Computed values

compound & system & functional & remark & average bond length around Re [Å] & Re off-center displacement [Å] & average bond length of the replaced host atom before doping [Å] \\
\hline
Re-substituted 2H-MoS2 (P63/mmc, 3.12% of Mo replaced, N_Re = 5.8×10²⁰ cm⁻³) & bulk layered crystal, periodic array of neutral dopants, at the undoped r2SCAN+rVV10 lattice, site symmetry -6m2 & r2SCAN+rVV10 & not checked against measurements & 2.385 & 0.00 & 2.405 \\